DFT results

Q: What does DFT-r2SCAN give for an O atom (bonded to 3 In; to 3 In and 1 Zn without the defect; 1.82 Å from the defect) at an O vacancy (charge +2; the missing O was bonded to 2 In and 1 Zn; nearest metals In at 2.0 Å, In at 2.1 Å, Zn at 2.3 Å, Ga at 3.1 Å and Zn at 3.2 Å) in reduced-density amorphous InGaZnO$_{4}$ (ρ = 5.24 g cm⁻³) (remark: not checked against measurements; a learned potential made the glass; includes a lasting rearrangement of the glass; without the cell's charged background, about 0.2 eV higher per unit of positive charge; with the core hole its sign may differ)?
A: The O 1s binding energy shift in the initial-state approximation, relative to the O mean in the pristine film is 0.04 eV and the initial-state chemical shift of the O 1s XPS binding energy from the same atom's defect-free value is 0.33 eV.